DFT results

DFT-r2SCAN gives rhombohedral Zr4C2Te (space group #166) a calculated band gap of 0.00 eV.
r²SCAN+U gives Li3CrO4 (space group P212121) a cell volume per atom of 10.6 Å^3/atom.
DFT-r2SCAN predicts that monoclinic La3Si2O8Cl (space group #15) has an effective hole mass along a direction tilted 19° from the normal to the a–b plane of 3.2 m_e, a b-axis hole mass mh,b of 4.9 m_e and a hole effective mass at 19° from the a axis of 8.3 m_e.
r²SCAN+rVV10 predicts that tetragonal LaAuSb2 (space group #139) has a 5d orbital population per La atom (occupied states) of 2.2, an EF-referenced center of mass of the occupied La 5d partial DOS of -2.73 eV, a 4f orbital population per La atom (occupied states) of 0.2, an EF-referenced center of mass of the occupied La 4f partial DOS of -1.45 eV, a 5d orbital population per Au atom (occupied states) of 9.7 and an EF-referenced center of mass of the occupied Au 5d partial DOS of -4.66 eV.
DFT-r2SCAN gives tetragonal Pd7Ga2Sn (space group #139) a density of states at the Fermi level of 0.24 per eV per atom.
r²SCAN+rVV10 gives rhombohedral Rb2LiPdBr6 (space group #166) a 4p orbital population per Rb atom (occupied states) of 6.0, an EF-referenced center of mass of the occupied Rb 4p partial DOS of -10.34 eV, a 4d orbital population per Pd atom (occupied states) of 8.7, an EF-referenced center of mass of the occupied Pd 4d partial DOS of -3.59 eV, a 4p orbital population per Br atom (occupied states) of 5.5 and an EF-referenced center of mass of the occupied Br 4p partial DOS of -2.56 eV.
DFT-r2SCAN predicts that LuPt2Si2 (space group I4/mmm) has a bare plasma frequency ωpl of 5.19 eV, a r.m.s. Fermi speed of 5.81 ×10⁵ m/s, an interconnect figure of merit ρλ of 11.2 ×10⁻¹⁶ Ω m², a lowest plasma frequency ωp of 4.83 eV, a max. plasma freq. of 5.84 eV and a figure of merit ρλ along the optimal transport axis of 9.16 ×10⁻¹⁶ Ω m².
r²SCAN+rVV10 predicts that La6P2NSe3 (space group C2/m) has an ε″ (interband, 0.5 eV) of 15, an ε″ (interband, 0.75 eV) of 11, an ε″ (interband, 1 eV) of 5.3, an ε″ (interband, 1.25 eV) of 2.4, an ε″ (interband, 1.5 eV) of 1.3 and an ε″ (interband, 2 eV) of 0.81.
DFT-r2SCAN predicts that monoclinic Sc3ZrCo (space group #12) has a cell volume per atom of 20.8 Å^3/atom.
r²SCAN+rVV10 shifted to the HSE06 gap predicts that triclinic C22H22Cl2CuN2O8S2 (space group #2) has a 589 nm refractive index for polarization 51° off the c-axis of 1.59, a refractive index n at 23° from [010] (λ = 589 nm) of 1.87 and a n (λ = 589 nm, E at 41° to a) of 1.98.
r²SCAN shifted to the HSE06 gap gives monoclinic RbGd(SeO4)2 (space group #12) a static refractive index n(0) of 1.61, a high-frequency dielectric constant of 2.60, a real refractive index (589 nm) of 1.63, an optical birefringence (λ → ∞) of 0.028, a 589 nm birefringence of 0.029 and an Abbe's number of 53.
DFT-r2SCAN gives rhombohedral Hf3V8Al (space group #160) a mean net atomic charge of Hf from Bader analysis of 1.02 e, a mean net atomic charge of V from Bader analysis of -0.34 e and a mean net atomic charge of Al from Bader analysis of -0.35 e.
DFT-r2SCAN gives La5Ga2P (space group Pnma) a nearest-neighbour bond length d(La–P) of 2.95 angstrom and a nearest-neighbour bond length d(La–Ga) of 3.19 angstrom.
DFT-r2SCAN gives orthorhombic BaIrAs2 (space group #63) a 4p orbital population per As atom (occupied states) of 3.8 and an EF-referenced center of mass of the occupied As 4p partial DOS of -3.42 eV.
r²SCAN+rVV10 predicts that triclinic C10H9BrN4OS (space group #2) has an absolute value of eQV_zz/h at the sulfur nucleus of 37.4 MHz, a highest nuclear quadrupole resonance frequency of sulfur of 19.1 MHz, a zz component of the Br electric-field-gradient tensor in its principal axis system of 74.9 ×10²¹ V/m², an asymmetry parameter of the electric field gradient at Br of 0.04, an absolute value of eQV_zz/h at the bromine nucleus of 559 MHz and a highest nuclear quadrupole resonance frequency of bromine of 280 MHz.
DFT-r2SCAN predicts that rhombohedral PdTi3S6 (space group #148) has a 4d orbital population per Pd atom (occupied states) of 9.0, an EF-referenced center of mass of the occupied Pd 4d partial DOS of -3.00 eV, a 3d orbital population per Ti atom (occupied states) of 2.7, an EF-referenced center of mass of the occupied Ti 3d partial DOS of -3.39 eV, a 3p orbital population per S atom (occupied states) of 4.6 and an EF-referenced center of mass of the occupied S 3p partial DOS of -3.86 eV.
r²SCAN+rVV10 predicts that monoclinic La4Bi2PN2 (space group #12) has a volume-normalized absorption cross section of a small nanosphere in water (400–700 nm) of 7.8 μm²/μm³ and a volume-normalized absorption cross section of a small nanosphere in water (700–1350 nm) of 7.4 μm²/μm³.
DFT-r2SCAN gives BaPdAgGe2 (space group I-4m2) (remark: metallic, and in good metals electrons carry most of the heat) a bulk/shear modulus ratio of 2.34, a compressional wave velocity of 3.92 km s⁻¹, a transverse acoustic velocity of 2.04 km s⁻¹, a vm of 2.29 km s⁻¹, a ΘD of 243 K and a glass limit of κ_lat of 0.57 W/m·K.
DFT-r2SCAN gives hexagonal Mg2RuAl3 (space group #194) a resistivity × MFP, worst axis of 17.8 ×10⁻¹⁶ Ω m².
DFT-r2SCAN gives orthorhombic Mg8RuIr2 (space group #71) an ε″ (interband, 3 eV) of 12 and an ε″ (interband, 5 eV) of 4.2.
DFT-r2SCAN gives Mg3Ag8 (space group C2/m) (remark: metallic, and in good metals electrons carry most of the heat) a bulk/shear modulus ratio of 2.92, a compressional wave velocity of 3.96 km s⁻¹, a transverse acoustic velocity of 1.92 km s⁻¹, a vm of 2.15 km s⁻¹, a ΘD of 247 K and a glass limit of κ_lat of 0.64 W/m·K.
DFT-r2SCAN predicts that trigonal KCoAu3(CN)6 (space group #149) has a VB effective density of states at room temperature of 1.7e+20 cm^-3, a VB1–VB2 splitting in the spin channel of the VBM of 0.00 eV and a ΔE to VB top of opposite spin of 0.14 eV.
DFT-r2SCAN predicts that monoclinic PbTiO3 (space group #11) has an electron band mass of 1.90 m_e.
DFT-HSE06 predicts that cubic Fr3CrF6 (space group #225) has a maximum absolute site-projected moment within Cr spheres of 2.44 μ_B.